Calculated properties

Within HSE06 hybrid DFT, SrLaCoRuO6 (Pc) is found to have a calculated Eg^dir of 2.22 eV. VRh8 (I4/mmm, tetragonal) was studied in r2SCAN meta-GGA, where its real part of the dielectric constant at a wavelength of 633 nm equals -35 and its imaginary part of the dielectric function at 633 nm equals 40.